DFT results

OH-terminated α-cristobalite SiO2(101) with 4.9 single Si-OH groups per nm², band of the Mo-O stretch of O bonded to Mo (one mode per cell) at the reacting site before the step O-MoOCl3* + H → O-MoOCl2* + HCl (earlier: MoOCl4 binds at O-H and loses Cl as HCl), 1.6 nm² cell by r2SCAN+rVV10 (remark: not checked against measurements) -> infrared intensity I⊥ (per cell, field perpendicular to the surface plane) 12 km/mol
H/Si(001)-(2×1), band of the bend of SiH bonded to three Si (2 modes per cell) at the reacting site before the step H* + H* → H2(g) (at neighbouring atoms of two dimers in one row (Si-H and Sn-H)), 2.4 nm² cell by rev-vdW-DF2 (remark: not checked against measurements) -> infrared intensity I⊥ (per cell, field perpendicular to the surface plane) 0.2 km/mol
β-Si3N4(0001) with 6.0 NH2 and 6.0 NH per nm², band of the bend of NH bonded to two Si (mixed with the wag of CH2 bonded to C and Si; one mode per cell) at the reacting site after the step N-H* + Si(nPr)(OMe)3 → N-Si(nPr)(OMe)2* + MeOH, 1.5 nm² cell by PBEsol (remark: not checked against measurements; the product may have lower forms; rough, from few k-points) -> IR band intensity per simulation cell (sum over both field directions parallel to the surface) 41 km/mol
bare monoclinic ZrO2(-111), band of the Mo-O stretch of O bonded to Mo and two Zr (one mode per cell) at the reacting site after the step MoO2Cl2 → MoO2Cl* + Cl*, 1.3 nm² cell by r2SCAN+rVV10 (remark: not checked against measurements; the product may have lower forms) -> infrared intensity I⊥ (per cell, field perpendicular to the surface plane) 43 km/mol